alpha-quartz SiO2 [P3221], As on Si's site next to a vacancy of Si, charge 0, spin 1/2, about C1 symmetry, nucleus: O with 1 O at 1.33 Å, part of the defect and with the most spin; DD-PBE0 on HSE06 geometries; isotropic ¹⁷O HFCC: -63.2 MHz; ¹⁷O anisotropic HFCC A_aniso (A∥ = A_iso + 2A_aniso): -128 MHz; quadrupolar coupling constant χ of oxygen-17: 20.8 MHz; integrated spin magnetization in the atom's Voronoi volume: 0.764 electrons
A-type lanthanum sesquioxide, oxygen vacancy (VO), charge -1, spin 1/2, on the O site with 6 La at a mean 2.73 Å, about C3v symmetry, nucleus: O with 4 La at 2.31 to 2.40 Å, 2.37 Å from the atom with the most spin, mean of 3 alike; r2SCAN on HSE06 geometries (remark: this charge is never the stable one; the defect's images may have set the spin's place; in a test radical the isotropic part was over 25% off the all-electron value); isotropic ¹⁷O HFCC: -2.88 MHz; ¹⁷O anisotropic HFCC A_aniso (A∥ = A_iso + 2A_aniso): -3.11 MHz
monoclinic hafnium(IV) oxide [P2_1/c], vacancy–lanthanum complex (VO–LaHf), charge 0, spin 1/2, on the O site with 3 Hf at a mean 2.08 Å, about C1 symmetry, nucleus: O with 3 Hf at 2.06 to 2.17 Å, 3.72 Å from the atom with the most spin; PBEsol on HSE06 geometries; isotropic ¹⁷O HFCC: -8.86 MHz; ¹⁷O anisotropic HFCC A_aniso (A∥ = A_iso + 2A_aniso): -1.65 MHz; quadrupolar coupling constant χ of oxygen-17: 1.31 MHz; integrated spin magnetization in the atom's Voronoi volume: 0.040 electrons
ordered Hf0.5Zr0.5O2 [Pc], vacancy–vacancy complex (VO–VHf), polar orthorhombic phase, Hf and Zr in alternate (001) planes, charge -3, spin 1/2, on the O site with 2 Hf and 1 Zr at a mean 2.11 Å, about C1 symmetry, nucleus: O with 1 Hf at 1.94 Å and 1 Zr at 1.99 Å, 3.07 Å from the atom with the most spin; r2SCAN on HSE06 geometries (remark: in a test radical the isotropic part was over 25% off the all-electron value); isotropic ¹⁷O HFCC: -10.8 MHz; ¹⁷O anisotropic HFCC A_aniso (A∥ = A_iso + 2A_aniso): -1.60 MHz
sinoite (disilicon dinitride oxide), hydrogen–fluorine complex (H_i–F_O), charge -1, spin 1/2, about Cs symmetry, nucleus: O with 2 Si at 1.63 Å, 3.66 Å from the atom with the most spin; r2SCAN on HSE06 geometries (remark: this charge is never the stable one; in a test radical the isotropic part was over 25% off the all-electron value); isotropic ¹⁷O HFCC: -3.85 MHz; ¹⁷O anisotropic HFCC A_aniso (A∥ = A_iso + 2A_aniso): -1.73 MHz
α-aluminum(III) oxide, carbon substitutional on oxygen (CO), charge 0, spin 1, about C2 symmetry, nucleus: O with 4 Al at 1.86 to 1.95 Å, 2.91 Å from the atom with the most spin, mean of 2 alike; DFT-HSE06; isotropic ¹⁷O HFCC: -2.93 MHz; ¹⁷O anisotropic HFCC A_aniso (A∥ = A_iso + 2A_aniso): -1.31 MHz; quadrupolar coupling constant χ of oxygen-17: 2.36 MHz; η: 0.69; integrated spin magnetization in the atom's Voronoi volume: 0.013 electrons; N_s↑ − N_s↓ in the atom's PAW sphere: 0.001 electrons
β-gallium sesquioxide, gallium vacancy (VGa), charge +1, spin 1, on the Ga site with 4 O at a mean 1.84 Å, about C1 symmetry, nucleus: O with 1 O at 1.31 Å and 1 Ga at 1.99 Å, 5.6 Å from the atom with the most spin; DD-PBE0 on HSE06 geometries (remark: a lower, rearranged state exists; the state is in doubt); isotropic ¹⁷O HFCC: -20.2 MHz; ¹⁷O anisotropic HFCC A_aniso (A∥ = A_iso + 2A_aniso): -34.6 MHz; quadrupolar coupling constant χ of oxygen-17: -13.8 MHz; integrated spin magnetization in the atom's Voronoi volume: 0.386 electrons
zincite (zinc monoxide), vacancy–aluminum complex (VZn–AlZn), charge +1, spin 1, about Cs symmetry, nucleus: O with 3 Zn at 1.89 to 1.91 Å, 3.47 Å from the atom with the most spin; DFT-HSE06; isotropic ¹⁷O HFCC: -4.60 MHz; ¹⁷O anisotropic HFCC A_aniso (A∥ = A_iso + 2A_aniso): -3.72 MHz; quadrupolar coupling constant χ of oxygen-17: 2.68 MHz; η: 0.07; integrated spin magnetization in the atom's Voronoi volume: 0.047 electrons; N_s↑ − N_s↓ in the atom's PAW sphere: 0.002 electrons
monoclinic zirconium(IV) oxide, oxygen self-interstitial (O_i), charge +1, spin 1/2, about C1 symmetry, nucleus: O with 3 Zr at 2.06 to 2.15 Å and 1 O at 2.32 Å, 2.32 Å from the atom with the most spin; PBEsol on HSE06 geometries (remark: this charge is never the stable one); isotropic ¹⁷O HFCC: -16.9 MHz; ¹⁷O anisotropic HFCC A_aniso (A∥ = A_iso + 2A_aniso): -18.2 MHz; quadrupolar coupling constant χ of oxygen-17: 1.08 MHz; integrated spin magnetization in the atom's Voronoi volume: 0.114 electrons
bixbyite diindium trioxide [Ia-3], manganese substitutional on indium (MnIn), charge +1, spin 3/2, on the In site with 6 O at a mean 2.18 Å, about S6 symmetry, nucleus: O with 4 In at 2.11 to 2.23 Å, 4.02 Å from the atom with the most spin, mean of 6 alike; r2SCAN on HSE06 geometries (remark: in a test radical the isotropic part was over 25% off the all-electron value); isotropic ¹⁷O HFCC: -0.43 MHz; ¹⁷O anisotropic HFCC A_aniso (A∥ = A_iso + 2A_aniso): -0.23 MHz
InGaZnO4 (indium gallium zinc oxide) [P2/m], manganese substitutional on gallium (MnGa), Ga and Zn ordered in rows, charge +1, spin 3/2, about Cs symmetry, nucleus: O with 1 Mn at 1.85 Å, 1 Ga at 1.90 Å and 1 Zn at 2.07 Å, 1.85 Å from the atom with the most spin, mean of 2 alike; PBEsol on HSE06 geometries; isotropic ¹⁷O HFCC: -11.1 MHz; ¹⁷O anisotropic HFCC A_aniso (A∥ = A_iso + 2A_aniso): 4.10 MHz; quadrupolar coupling constant χ of oxygen-17: 5.30 MHz; integrated spin magnetization in the atom's Voronoi volume: 0.077 electrons